When the (001) surface of Pt2NiTe3 in C2/m (7.6 Å film) is calculated with PBE (remark: doubtful: it includes the strain energy of another functional's geometry), the γ_surf is 0.5 J/m2.
We ran LDA on the (0001) surface of Co-Ni compound CoNi₂ in No. 164 (6.0 Å film) and found that its γ_surf is 2.8 J/m2.
When the (11-20) surface of In2PAs in R3m (8.5 Å film) is calculated with PBEsol+D3 (remark: doubtful: it includes the strain energy of another functional's geometry), the γ_surf is 0.7 J/m2.
When orthorhombic barium dihydride(100) (16.6 Å film) is calculated with WC (remark: doubtful: it includes the strain energy of another functional's geometry), the γ_surf is 0.4 J/m2.
We ran PET-MAD-S 1.6+D3(BJ) (machine-learned potential) on Si₂GeN₄(010) in No. 11 (7.4 Å film) and found that its γ_surf is 3.0 J/m2.
When the (100) surface of ZrPtSi₂ (zirconium platinum silicide) in No. 31 (8.1 Å film) is calculated with LDA, the γ_surf is 1.5 J/m2.
We ran SevenNet-0 (machine-learned potential) on InAlPBi(112̄0) in No. 160 (8.6 Å film) and found that its γ_surf is 0.4 J/m2.
We ran PBE on tetragonal zirconium(IV) oxide(100) (14.3 Å film) (remark: doubtful: it includes the strain energy of another functional's geometry) and found that its γ_surf is 1.1 J/m2. Measurements on ZrO2 (tetragonal, P42/nmc) find a mean surface energy of 0.9 J/m² (powder, nanostructure, surface enthalpy, nanocrystalline, area from XRD crystallite size, oxide melt solution calorimetry).
We ran PBE on the (010) surface of HfZrSi₂ (hafnium zirconium silicide) in No. 26 (10.6 Å film) and found that its γ_surf is 2.3 J/m2.
When the (11-20) surface of CuPt-ordered Ga2AsSb in R3m (8.5 Å film) is calculated with optB88-vdW (remark: doubtful: it includes the strain energy of another functional's geometry), the γ_surf is 0.6 J/m2.
When the (100) surface of BaHfTe₃ (barium hafnium telluride) in No. 62 (4.0 Å film) is calculated with PBEsol, the γ_surf is 0.7 J/m2.
We ran r2SCAN on the (110) surface of Ni-Sn compound Ni₃Sn₄ in No. 12 (7.6 Å film) and found that its γ_surf is 1.2 J/m2.
We ran r2SCAN+SOC on the (110) surface of TiNbSi₄ (titanium niobium silicide) in No. 22 (8.3 Å film) (remark: doubtful: it includes the strain energy of another functional's geometry) and found that its γ_surf is 2.5 J/m2.
When ilmenite-type lithium metaniobate(0001) in No. 148 (4.6 Å film) is calculated with vdW-DF (remark: doubtful: it includes the strain energy of another functional's geometry), the γ_surf is 0.5 J/m2.
When the (100) surface of HgZn4Se4Te in Imm2 (4.2 Å film) is calculated with r2SCAN+D4 (remark: doubtful: it includes the strain energy of another functional's geometry), the γ_surf is 0.4 J/m2.
We ran r2SCAN on zinc-blende gallium(III) antimonide(110) in No. 216 (6.6 Å film) and found that its γ_surf is 0.6 J/m2.
When WMoGe₂Si₂(110) in No. 12 (12.2 Å film) is calculated with PBE, the γ_surf is 1.8 J/m2.
When the (100) surface of NaMgF3 in Pnma (11.0 Å film) is calculated with PBE (remark: doubtful: it includes the strain energy of another functional's geometry), the γ_surf is 0.7 J/m2.
When the (112̄0) surface of CaPbS₂ (calcium lead sulfide) in No. 166 (4.1 Å film) is calculated with PET-OMAD-S (machine-learned potential), the γ_surf is 0.4 J/m2.
We ran rev-vdW-DF2 on the (10-10) surface of ZrN in P63/mmc (11.0 Å film) (remark: doubtful: it includes the strain energy of another functional's geometry) and found that its γ_surf is 1.9 J/m2.
When the (100) surface of LiFeP (lithium iron phosphide) in No. 129 (9.1 Å film) is calculated with PBE (remark: doubtful), the γ_surf is 1.6 J/m2.
When the (110) surface of Zr5CN4 in I4/mmm (4.6 Å film) is calculated with PBE, the γ_surf is 1.5 J/m2.
When tantalum heminitride(101̄0) in No. 164 (8.1 Å film) is calculated with PBE, the γ_surf is 3.0 J/m2.
We ran PBEsol on the (112̄0) surface of CdZnO₂ (cadmium zinc oxide) in No. 156 (8.4 Å film) and found that its γ_surf is 0.7 J/m2.
We ran SevenNet-0 (machine-learned potential) on the (100) surface of LaCoSi (lanthanum cobalt silicide) in No. 129 (4.1 Å film) and found that its γ_surf is 1.1 J/m2.
We ran MACE-MPA-0 (machine-learned potential) on the (112̄0) surface of GaAlO₃ (gallium aluminum oxide) in No. 161 (4.9 Å film) and found that its γ_surf is 1.5 J/m2.
We ran PET-MAD-S 1.6 (machine-learned potential) on the (110) surface of zinc-blende AlP in F-43m (15.6 Å film) and found that its γ_surf is 1.0 J/m2.
We ran LDA on the (001) surface of FeSiO3 in C2/c (7.5 Å film) (remark: doubtful: it includes the strain energy of another functional's geometry) and found that its γ_surf is 1.8 J/m2.
When the (101̄0) surface of Ru-Al compound RuAl₂ in No. 164 (14.8 Å film) is calculated with r2SCAN (remark: doubtful: it includes the strain energy of another functional's geometry), the γ_surf is 1.7 J/m2.
When the (010) surface of In₃Ga₂As₅ (indium gallium arsenide) in No. 8 (8.5 Å film) is calculated with PBE, the γ_surf is 0.5 J/m2.
We ran PET-MAD-S 1.6+D3(BJ) (machine-learned potential) on the (010) surface of AgInS2 in Pna21 (8.2 Å film) and found that its γ_surf is 0.5 J/m2.
When the (100) surface of Nb-W-Mo compound NbWMo in No. 42 (6.3 Å film) is calculated with PBEsol, the γ_surf is 3.7 J/m2.